Computed values

LDA gives monoclinic Na4SiCN4 in C2/m (remark: doubtful: it includes the strain energy of another functional's geometry) a heat of formation of -0.4 eV per atom.
PET-OMAD-S (machine-learned potential) gives monoclinic Zn4S2SeTe in Cm a heat of formation of -0.6 eV per atom.